{"formula": "Rh6LaSi4", "sg": "P-6m2, No. 187", "xc": "r²SCAN", "bulk modulus [GPa]": 210}
{"formula": "Rh3Si5", "sg": "P2_1/c, No. 14", "xc": "r²SCAN", "bulk modulus [GPa]": 175}
{"formula": "Ni2IO6", "sg": "C2", "xc": "r2SCAN+U", "bulk modulus [GPa]": 145}
{"formula": "Al2Co3B2", "sg": "Cmmm, No. 65", "xc": "r²SCAN", "bulk modulus [GPa]": 206}
{"formula": "epsilon-Fe2N-type W2C", "xc": "r²SCAN", "bulk modulus [GPa]": 354}
{"formula": "dolomite-type BaSnB2O6", "xc": "r²SCAN", "bulk modulus [GPa]": 108}
{"formula": "Nb2Ca2O7", "sg": "P-1, No. 2", "xc": "r²SCAN", "bulk modulus [GPa]": 65}
{"formula": "laitakarite (Bi4Se2S)", "xc": "r2SCAN+D4", "bulk modulus [GPa]": 34}
{"formula": "kesterite ZnCu2SiTe4", "xc": "r²SCAN", "bulk modulus [GPa]": 56}
{"formula": "ScRh3B", "sg": "Pm-3m", "xc": "r²SCAN", "bulk modulus [GPa]": 214}
{"formula": "Pt3Si2", "sg": "Cmcm, No. 63", "xc": "r²SCAN", "bulk modulus [GPa]": 219}
{"formula": "GaNb4C2", "sg": "Cmcm, No. 63", "xc": "r²SCAN", "bulk modulus [GPa]": 224}